Formula & Space group & Theory & Relative total energy (P4/mnc phase taken as zero) [meV per atom] \\
\hline
cubic K2SnBr6 & Fm-3m & PET-MAD-S 1.6 (machine-learned potential) & 9.09 \\